| Formula | Case | Theory | Remark | Average initial-state O 1s core-level binding energy shift relative to the same atoms in the defect-free structure [eV] |
|---|---|---|---|---|
| amorphous InGaZnO4 with a low mass density of 4.75 g cm⁻³ | 10 O atoms (those within 4 Å of the defect) at an O vacancy holding one H (charge +1; as H on metal; the missing O was bonded to 3 In; nearest metals In at 2.2 Å, In at 2.2 Å, In at 3.0 Å, Zn at 3.2 Å and In at 3.7 Å) | DFT (r2SCAN) | not checked against measurements; a learned potential made the glass; without the cell's charged background, about 0.2 eV higher per unit of positive charge | 0.15 |